Calculated properties

## transition state of the first step in aqueous-phase Si-O cleavage of the SiO2 model compound SiF3-OSi(OH)3 by H2O, 2 further explicit waters, in pure water, associative path; at this point: Si-O forms
B3LYP-D4/C-PCM results
Si-O distance (bond to the leaving group): 1.593 Å
magnitude of the imaginary frequency: 153 cm-1
Si-O distance (forming bond): 2.195 Å
angle between the forming bond and the bond to the leaving group: 85 degrees

## reaction TiCl4* + SiI3* → TiCl3* + SiClI3* on the Si/Ti-terminated Ti5Si3(0001) surface
r2SCAN+rVV10//rev-vdW-DF2 results
remark: this method puts whole depositions too far uphill; run without spin, with rev-vdW-DF2's change with spin added; the program warned about an electronic state; an adsorbed state has a lower form, perhaps behind a barrier; a pose with a barely broken bond is lower
reaction energy (each species adsorbed separately): 1.40 eV

## silicon carbide (SiC) (space group No. 216), B dopant on the Si sublattice at the C-core Lomer dislocation (pure edge), Burgers vector 1/2⟨110⟩, line along ⟨110⟩, glide plane (001), core structure: 5/7 ring, one defect per 12.3 Å of line
HSE06 on r2SCAN geometries results
remark: the same calculation in r2SCAN missed its lab check in Si; the crystal between the cell's cores is strongly sheared
binding energy to the dislocation (positive if they attract, Fermi level 0.34 eV above the valence band): 2.40 eV
binding energy to the dislocation (positive if they attract, Fermi level 2.18 eV above the valence band): 1.03 eV

## gallium phosphide (GaP) (space group No. 216), arsenic on the gallium sublattice at the Ga-core Lomer dislocation, Burgers vector 1/2⟨110⟩, line along ⟨110⟩, glide plane (001), core structure: 5/7 ring, one defect per 15.4 Å of line
dielectric-dependent r2SCAN hybrid on r2SCAN geometries results
remark: the same calculation in r2SCAN missed its lab check in Si; includes the potential of a charged line, which depends on the cell; the crystal between the cell's cores is strongly sheared
binding energy to the dislocation (positive if they attract, Fermi level at mid-gap, charge +2 at the core and +1 in the bulk): 2.11 eV

## reaction Al(iPr-amd)I* → AlI* + iPr-amd* on Al/Cu-terminated θ-CuAl2(101), iPr-amd: N,N'-diisopropylacetamidinate
RPBE//rev-vdW-DF2 results
activation barrier from the adsorbed reactant: 1.31 eV

## gaseous P(NH2)(OtBu)2, name: aminobis(tert-butoxy)phosphine
binary-encounter-Bethe (BEB) theory on G0W0 levels//ωB97X-D3(BJ) results
remark: not checked against measurements
total electron-impact ionization cross section at 10 eV: 0.254 Å²
total electron-impact ionization cross section at 12 eV: 1.09 Å²
total electron-impact ionization cross section at 15 eV: 4.10 Å²
total electron-impact ionization cross section at 20 eV: 11.3 Å²
total electron-impact ionization cross section at 30 eV: 22.1 Å²
total electron-impact ionization cross section at 50 eV: 31.1 Å²

## alpha-Al2O3 (space group R-3c), Ge on Al's site next to N on O's site, charge +1, spin 1/2, about C1 symmetry, nucleus: Ge with 1 N at 1.85 Å and 5 O at 1.85 to 1.99 Å, part of the defect, 1.85 Å from the atom with the most spin
HSE06 results
quadrupole coupling eQVzz/h of ⁷³Ge: 34.8 MHz
field-gradient asymmetry η: 0.35
net spin on the atom (in its Voronoi cell): -0.003 electrons
net s spin on the atom (in its PAW sphere): -0.006 electrons
net p spin on the atom (in its PAW sphere): -0.009 electrons
net d spin on the atom (in its PAW sphere): 0.004 electrons

## Ir(111)-(2×2) with 0.25 ML of O in fcc sites, surface Ir atom (bonded to O and 9 Ir, and to Ga of the adsorbate; 1.2 Å below the adsorbate-free surface's top heavy atom; one of 2 alike) beside reacted GaCl3 (split into Cl2Ga (on Ir) and Cl (on Ir)), coverage 0.98 per nm²
r2SCAN ΔSCF on r2SCAN+rVV10 geometries results
remark: its lab check passed, but had no case like this; other products may be lower
core-level Ir 4f7/2 binding energy (from the Fermi level, calibrated to one measured line): 60.65 eV
core-level Ir 4f7/2 binding-energy shift (relative to the substrate's own line): -0.16 eV
initial-state part of the Ir 4f7/2 shift (relative to the substrate's own line): -0.29 eV
final-state (screening) part of the Ir 4f7/2 shift (relative to the substrate's own line): 0.13 eV

## amorphous In-Ga oxide (In:Ga = 1:2), O atom (bonded to 2 In and 1 Ga at 1.84 to 2.17 Å), defect-free, quenched sample 5
HSE06 on r2SCAN geometries results
remark: such values missed their lab check; a learned potential made the glass
quadrupole coupling C_Q of ¹⁷O: 5.23 MHz

## bilayer of GaSe-type GaInS2 (S-Ga-In-S from the bottom) with its upper layer shifted 7/12 of the cell's long diagonal from AbbA AbbA stacking, sites lettered from the bottom, anions in capitals, AbbA BccB is at 1/3
r2SCAN+rVV10 results
remark: not checked against measurements
energy relative to AbbA BccB stacking: 11.24 meV per unit cell
interlayer spacing between the facing atomic planes: 3.173 Å
electrostatic potential step (vacuum above minus below): -783.9 mV

## precursor complex in the gas-phase ligand metathesis of PtF6 with TiCl4 giving PtClF5 and TiCl3F, triplet
r2SCAN-D4//ωB97X-D3(BJ) results
remark: not checked against measurements; strong spin-orbit coupling is left out
enthalpy at 298 K relative to the separated reactants: -96.0 kJ/mol

## tungsten (W) (space group No. 223), P–vacancy complex, the lowest of the inequivalent W sites
r2SCAN results
remark: not checked against measurements
log10 of the vacancies per host atom needed to trap half of the P (100 °C): -91.8
log10 of the vacancies per host atom needed to trap half of the P (400 °C): -51.3
log10 of the vacancies per host atom needed to trap half of the P (800 °C): -32.5